Calculated properties

crystal  case  functional  remark  result
silylation channel of the gas-phase Nb(CH3)3Cl2 + SiH4 reaction leading to Nb(SiH3)(CH3)3Cl + HCl  -  PW6B95-D3(BJ)//ωB97X-D3(BJ)  not checked against measurements  activation enthalpy at 298 K (from separated reactants, singlet path) 162.7 kJ/mol
gas-phase reaction Ga(OtBu)3 → Ga(OH)(OtBu)2 + Me2C=CH2  -  ωB97M-V//PBE0-D3(BJ)  not checked against measurements  activation enthalpy at 298 K (one step) 244.6 kJ/mol; Gibbs energy of activation at 298 K and 1 bar (one step) 237 kJ/mol; Gibbs energy of activation at 500 K and 1 bar (one step) 232 kJ/mol; Gibbs energy of activation at 700 K and 1 bar (one step) 227 kJ/mol
silylation channel of the gas-phase NbCl5 + SiH4 reaction leading to Nb(SiH3)Cl4 + HCl  -  r2SCAN-D4//ωB97X-D3(BJ)  not checked against measurements  activation enthalpy at 298 K (from separated reactants, singlet path) 114.6 kJ/mol
gas-phase oxidative-addition pathway from Ru(CH2CHCHCH2)(CO)2 + NH3 to RuH(CH2CHCHCH2)(NH2)(CO)2  -  r2SCAN-D4//ωB97X-D3(BJ)  the same calculation in ωB97M-V missed its lab check on activation energies; part of the path wasn't followed, so the barrier may be higher  activation enthalpy at 298 K (from separated reactants, singlet path) 85.2 kJ/mol
the gas-phase reaction Al(C2H5)2(CH3O) → AlH(C2H5)2 + HCHO  -  rev-vdW-DF2//PBE0-D3(BJ)  the same calculation in ωB97M-V missed its lab check on main-group barriers; the saddle lies below the separated products  activation enthalpy at 298 K (one step) 170.0 kJ/mol
gas-phase reaction BCl3 + H2O → BCl2(OH) + HCl  -  PBE0-D3(BJ)  not checked against measurements; the barrier from the reactants' complex may be much higher  activation enthalpy at 298 K (one step, from separated reactants) 29.7 kJ/mol; activation entropy at 298 K and 1 bar (one step, from separated reactants) -138 J/(mol K)
gas-phase reaction SiMe3(NC4H8) + H2O → SiMe2(NC4H8)(OH) + CH4  NC4H8: pyrrolidino  CCSD(T)//PBE0-D3(BJ)  not checked against measurements; the barrier from the reactants' complex may be much higher  activation enthalpy at 298 K (one step, from separated reactants) 188.0 kJ/mol
protonolysis channel of the gas-phase WCl5 + HN(CH3)2 reaction leading to W(N(CH3)2)Cl4 + HCl  -  PBE0-D3(BJ)//ωB97X-D3(BJ)  the same calculation in ωB97M-V missed its lab check on activation energies; strong spin-orbit coupling is left out  activation enthalpy at 298 K (from separated reactants, doublet path) 8.9 kJ/mol